Calculated properties

ordered AuBr0.5I0.5 [Cmme], Co_Au defect (6-fold site), 1 of 16 replaced / r²SCAN+D3(BJ) / total magnetic moment per cell 2 μB / largest local magnetic moment (spin contribution) 1.967 μB
Cu3N [Pm-3m], Cr_Cu defect, 1 of 24 replaced / r2SCAN meta-GGA (remark: doubtful: the moment doesn't fit the electron count, so bands are partly filled on this k-mesh) / total magnetic moment per cell 4.762 μB / largest local magnetic moment (spin contribution) 3.263 μB
HgCd5S4Se2 [P3m1], Ag_Hg defect, 1 of 4 replaced / GGA-PBEsol (remark: doubtful: the moment doesn't fit the electron count, so bands are partly filled on this k-mesh) / total magnetic moment per cell 0.550 μB / largest local magnetic moment (spin contribution) 0.065 μB
SrN6 [Fddd], S_N defect (3-fold site), 1 of 36 replaced / SCAN+rVV10 / total magnetic moment per cell 1 μB / largest local magnetic moment (spin contribution) 0.300 μB